First-principles data

Calculations on orthorhombic AgZnCl3 (Cmc21) with HSE06+D3(BJ) yield a theoretical direct gap E_g,dir of 3.931 eV and a harmonic mean of the directional hole effective masses of 2.369 mₑ.
With DFT (LDA), we obtain for cubic BaGeF6 (barium hexafluorogermanate) (Fm-3m) a theoretical direct gap E_g,dir of 6.230 eV.
Calculations on CaAg2Te2 (P-3m1) with DFT-HSE06 yield a theoretical direct gap E_g,dir of 1.789 eV.
With GW (G₀W₀@r2SCAN), we obtain for ZnTlAlSe3Te (P1) (-1.5% biaxial strain in the (001) plane) a theoretical direct gap E_g,dir of 1.443 eV.